Calculated properties

| crystal | case | theory | lattice thermal conductivity along c at 300 K by the Boltzmann equation in HSE06 [W/(m K)] | expt. |
|---|---|---|---|---|
| θ-Al2O3 | temperature: 300, grain: 20 | HSE06 | 33.95 | Al2O3 (sapphire, R-3c): thermal conductivity = 0.4 W/(cm K) (single crystal, along c, 300 K) |